Simulation summary

Calculations on the point defect N(S) in molybdenite (molybdenum disulfide) (P63/mmc, hexagonal) (2H phase, experimental lattice constants, charge state 0, C_3v symmetry) with DFT (PBEsol) yield a mean separation of the defect's nitrogen atom from 3 neighbouring molybdenum atoms of 2.003 Å.